Computed values

Formula	Symmetry	System	Theory	Remark	Result
amorphous InGaZnO4 of low density (5.24 g/cm³)	-	In atom (neighbours O at 2.02, 2.06, 2.06 and 2.09 Å; nearest metal Ga at 3.29 Å; 2.39 Å from the defect) at an O vacancy (charge +2; the missing O was bonded to 1 In, 1 Ga and 1 Zn; nearest metals Ga at 2.1 Å, In at 2.4 Å, Zn at 2.4 Å, Zn at 2.8 Å and In at 3.2 Å)	HSE06 ΔSCF on r2SCAN geometries	not checked against measurements; a learned potential made the glass; without the cell's charged background, about 0.2 eV higher per unit of positive charge	core-electron binding energy shift ΔCEBE of In 3d from the In mean in the defect-free film 0.39 eV
amorphous HfO2 with 6.7 OH per nm²	-	surface O atom (bonded to 2 Hf; accepting an H bond from N; 1.4 Å below the adsorbate-free surface's top heavy atom) beside reacted Sn(NMe2)4 (turned into C8H25N4Sn (with H from the slab, on Hf and O)), coverage 0.84 per nm²	HSE06 ΔSCF on r2SCAN+rVV10 geometries	its lab check passed, but had no case like this; one small patch, and a learned potential made the glass; other products may be lower	oxygen 1s ionisation energy referred to the adsorbate-free surface's vacuum level after calibration against a single measured line 534.18 eV; O 1s chemical shift referenced to the substrate's own O 1s line -0.17 eV
(100)-oriented orthorhombic Hf0.5Zr0.5O2 on amorphous SiO2	-	O atom (bonded to 1 Si at 1.65 Å, 1 Hf at 2.22 Å and 1 Zr at 2.30 Å; 3.8 Å from the defect's centre; at the interface) at an O vacancy (charge +2; 0.4 Å into the orthorhombic Hf0.5Zr0.5O2 from the interface) in a stack	HSE06 ΔSCF	atoms' shifts narrowly missed their lab check; one small model of the interface; the alloy is an ordered stand-in; atoms move off their sites	core-level O 1s binding-energy shift (relative to the mean line inside the orthorhombic Hf0.5Zr0.5O2 without the defect) 0.77 eV
atomic Al adsorbed on Mo(321) precovered with 5.4 Al per nm²	-	1.11 nm² cell	rev-vdW-DF2	this method missed its lab check on clean surfaces	ΔE_f (reference: Al(s)) -0.65 eV; change in adsorption energy relative to the clean surface (positive = weaker binding) 0.64 eV
Ni1 Si1	Pnma, orthorhombic	MnP-type structure, axes b < a < c, in compression along [001], other stresses relaxed	r2SCAN	-	elastic modulus E in the small-strain limit 152 GPa
reaction Ru(cymene)(chd)* → Ru(cyclo[C(C(CH3)2)CHCHC(CH3)CHCH])(chd)* + H* on Ru(0001) precovered with 3.8 NH per nm²	-	1.59 nm² cell, chd: 1,3-cyclohexadiene, cymene: p-cymene	RPBE//rev-vdW-DF2	the barrier may be too high, as the path starts above the reactants' lowest state; any barrier to entering the layer is left out	transition-state level on the energy profile, with the gas-phase reactant as zero 2.54 eV
4H-SiC	-	Mg atom occupying a Si lattice site (Mg_Si), in its lowest form at each charge	DD-r2SCAN	not checked against measurements	lowest principal value of the elastic dipole tensor for q = -2, E_F = E_VBM (positive = expansive) 9.8 eV; middle eigenvalue of the elastic dipole tensor, charge state -2, E_F at the valence band maximum (positive for lattice expansion) 9.8 eV; highest elastic dipole principal value for the defect with charge -2, Fermi level at the top of the valence band (expansion positive) 15.9 eV
H_i defect in amorphous In-Zn oxide, cation ratio In:Zn = 1:3	-	charge -1, with H bonded to Zn at 1.63 Å, Zn at 1.80 Å, Zn at 1.83 Å, and 2.44 Å from the nearest O	r2SCAN	a learned potential made the glass; this method's wavenumbers just missed their lab check	highest H vibrational frequency in the harmonic approximation 1485 1/cm; Bader charge of H -0.43 e
aqueous reaction Si(NH2)2(OH)-NH2 + F⁻ (Si–N cleavage, SiN_x cluster model)	-	3 further explicit waters, etchant at 1 mol/L, associative path	ωB97M-V/C-PCM//B3LYP-D4	this method missed its lab check; the change with temperature is unreliable; ωB97M-V's Si-N barriers are far below those from measured etch rates	log10 of the per-bond transition state theory rate in s⁻¹ at 80 °C in 1 M etchant 1.6
clean (110) surface of RuAl	-	Cl atom (bonded to 2 Al and 2 Ru of the surface) of reacted PCl3 (split into P (on Al and Ru) and 3 × Cl (on Al and Ru)), coverage 1.00 per nm²	PBEsol ΔSCF on r2SCAN+rVV10 geometries	its lab check passed, but had no case like this; other products may be lower	Cl 2p3/2 BE (vs. E_F, one-point calibration to experiment) 199.00 eV
bare Ir(111)	-	intact adsorbed HNMe2, coverage 0.98 per nm²	r2SCAN on r2SCAN+rVV10 geometries	-	work function of the adsorbate-covered surface 4.31 eV
zincblende InP	-	Mo atom occupying an In lattice site (Mo_In), with the pure elements as reservoirs	HSE06	a hybrid suits this metal reservoir poorly; not checked against measurements	defect formation energy at mid-gap 1.74 eV; energetically most favorable charge state, Fermi level halfway between VBM and CBM 1 e; E_form at the VBM (q = +1) 1.03 eV; E_form at the VBM (q = 0) 2.04 eV